[r²SCAN] a-InGaZnO4 with interstitial O, charge -2, as an oxide ion, with O bonded to Ga at 1.82 Å, Zn at 1.90 Å, Zn at 1.96 Å (remark: a learned potential made the glass): maximum harmonic wavenumber ν̃_max of the defect atoms, host held fixed = 671 cm^-1, QTAIM charge of that O atom = -1.32 e